Simulation summary

r2SCAN+U gives Mo2O3 (dimolybdenum trioxide) (Fddd) a highest magnetic moment on any atom of 1.73 μB and a magnetization of 0.00 T.
r2SCAN+U gives Li2 O7 V3 (P1) a highest magnetic moment on any atom of 0.78 μB, a magnetization of 0.00 T and a ferromagnetic stabilization energy relative to the lowest competing magnetic order of -3 meV per magnetic atom.
r2SCAN meta-GGA gives Ac1 Gd1 O3 (Pnma) a highest magnetic moment on any atom of 6.84 μB, a magnetization of 0.00 T and a ferromagnetic stabilization energy relative to the lowest competing magnetic order of -1 meV per magnetic atom.
r2SCAN meta-GGA predicts that Fe1 Ni1 P1 (P21/m) has a highest magnetic moment on any atom of 2.53 μB, a magnetization of 0.00 T, an abs(P(E_F)) of 0.0 % and a ferromagnetic stabilization energy relative to the lowest competing magnetic order of -122 meV per magnetic atom.
r2SCAN+D4 gives Cl1 Pt1 Te1 (P21/c) a highest magnetic moment on any atom of 0.51 μB, a magnetization of 0.00 T and a ferromagnetic stabilization energy relative to the lowest competing magnetic order of -5 meV per magnetic atom.
r2SCAN+U gives FeVO4·H2O (P-1) a highest magnetic moment on any atom of 3.98 μB, a magnetization of 0.00 T and a ferromagnetic stabilization energy relative to the lowest competing magnetic order of -9 meV per magnetic atom.
r2SCAN+U predicts that Ba1 Ni1 O6 Sb2 (R3) has a highest magnetic moment on any atom of 1.69 μB, a magnetization of 0.00 T and a ferromagnetic stabilization energy relative to the lowest competing magnetic order of -10 meV per magnetic atom.
r2SCAN+U predicts that MnFeO3(OH) (P21) has a highest magnetic moment on any atom of 3.90 μB, a magnetization of 0.00 T and a ferromagnetic stabilization energy relative to the lowest competing magnetic order of -49.8 meV per magnetic atom.
r2SCAN+U+rVV10 predicts that Cl6 Li1 Tl2 V1 (P-3m1) has a highest magnetic moment on any atom of 1.73 μB, a magnetization of 0.00 T and a ferromagnetic stabilization energy relative to the lowest competing magnetic order of -2 meV per magnetic atom.
DFT (PBE) gives BaGdF5 (C2/c) a highest magnetic moment on any atom of 6.79 μB, a magnetization of 0.00 T and a ferromagnetic stabilization energy relative to the lowest competing magnetic order of 0.0 meV per magnetic atom.
DFT (PBEsol) gives KBaCu4O4 (I-4m2) (remark: the magnetic order is undecided) a highest magnetic moment on any atom of 0.15 μB, a magnetization of 0.07 T, an abs(P(E_F)) of 60 % and a ferromagnetic stabilization energy relative to the lowest competing magnetic order of 4 meV per magnetic atom.
r2SCAN+U predicts that rhombohedral lanthanum iron oxide has a highest magnetic moment on any atom of 3.92 μB, a magnetization of 0.00 T and a ferromagnetic stabilization energy relative to the lowest competing magnetic order of -252 meV per magnetic atom. Experiment gives LaFeO3 (Pnma) an ordered moment of 4.6 μB (for Fe). Experiment gives LaFeO3 (orthoferrite (perovskite), Pnma) a saturation magnetisation of 0.00829 T (298 K, weak net moment of canted antiferromagnet).
r2SCAN+rVV10 gives Cl5 O4 Re2 (P1) (remark: the magnetic order is undecided) a highest magnetic moment on any atom of 0.29 μB, a magnetization of 0.05 T and a ferromagnetic stabilization energy relative to the lowest competing magnetic order of 0.0 meV per magnetic atom.
DFT (PBEsol) predicts that ordered Hf0.5Zr0.5Co (Fm-3m) (remark: the magnetic order is undecided) has a highest magnetic moment on any atom of 0.38 μB, a magnetization of 0.00 T, an abs(P(E_F)) of 0.0 % and a ferromagnetic stabilization energy relative to the lowest competing magnetic order of -1 meV per magnetic atom.
r2SCAN+U gives Cu1 F6 K2 Mn1 (P4/mmm) a highest magnetic moment on any atom of 4.11 μB, a magnetization of 0.34 T, an abs(P(E_F)) of 100 % and a ferromagnetic stabilization energy relative to the lowest competing magnetic order of 13.5 meV per magnetic atom.
r2SCAN meta-GGA predicts that CrMn3B2 (Fmm2) has a highest magnetic moment on any atom of 2.18 μB, a magnetization of 0.27 T and an abs(P(E_F)) of 69 %.